Calculated properties

| formula | symmetry | system | measured | theory | remark | result |
|---|---|---|---|---|---|---|
| Fe6GeSi | P4/mmm | neutral Ge vacancy, 32-atom cell, from the pure elements | - | PET-OMat-S (machine-learned potential) | - | formation enthalpy 2.12 eV |
| ceria (CeO2) | Fm-3m | (111) surface, 9.3 Å film | CeO2 (Fm-3m): electron affinity = 4 eV (from conduction band minimum versus vacuum) | DFT (PBEsol) | - | E_vac − E_CBM 4.36 eV |
| RhIr4La2Ge3 | P-4m2, #115 | neutral Ir-on-Ge antisite (4-fold site), 30-atom cell, from the pure elements | - | SCAN+rVV10 | doubtful: it includes the strain energy of another functional's geometry | formation enthalpy 2.07 eV |
| (1 1 0) SnCdSb2 surface | I-42d, #122 | 4.6 Å film | - | DFT-LDA | doubtful: it includes the strain energy of another functional's geometry | surface energy per unit area 0.52 J/m² |
| (0 1 0) InTeS surface | P21/c, #14 | 10.4 Å film | - | MS-B86bl | - | ionization potential 5.43 eV |
| Sn2TiZrZn2O10 | Cm, #8 | - | - | BLYP | doubtful: it includes the strain energy of another functional's geometry | alloy formation enthalpy from the Cm parent compounds Zn2ZrTi3O10 and Zn2ZrSn3O10 18.48 meV atom⁻¹ |
| (0 0 1) Nb2Ta surface | I4/mmm, #139 | 14.8 Å film | - | HISS+SOC | - | computed bandgap energy 0.00 eV |
| InAu14Pd | Amm2, #38 | - | - | HSE12s | - | density of states within about 0.4 eV of the Fermi energy 0.227 states/eV per atom |
| Ni2Ru2MoTaSi6 | Cm, #8 | - | - | mBEEF | doubtful: it includes the strain energy of another functional's geometry | E_f -0.25 eV per atom |
| Sc3FeIn3Ge2 | P31m | neutral Sc-on-Ge antisite, 27-atom cell | - | HSE06 hybrid DFT | - | density of states within about 0.4 eV of the Fermi energy 0.374 states/eV per atom |
| In7Co3 | Im-3m, #229 | neutral In monovacancy (7-fold site), 40-atom cell | - | r2SCAN meta-GGA | - | density of states within about 0.4 eV of the Fermi energy 0.501 states/eV per atom; spin polarisation in the vicinity of the Fermi level -43.28 %; net spin magnetic moment per cell 13.7 μB; max. atomic spin moment ms 1.713 μB |
| BiRhS2 | R-3m, #166 | neutral Rh-on-Bi antisite, 28-atom cell, from the pure elements | - | SevenNet-l3i5 (machine-learned potential) | - | formation enthalpy 0.37 eV |